Crystal & Space group & Functional & Remark & Energy relative to the composition-weighted average of AlGa$_3$O$_4$F$_4$ and AlIn$_3$O$_4$F$_4$ in their P3m1 forms [meV/atom] \\
\hline
ordered Al$_{0.25}$In$_{0.5}$Ga$_{0.25}$OF & Cm & PBEsol & doubtful: the cell and its end members may not have kept one structure & 23.63 \\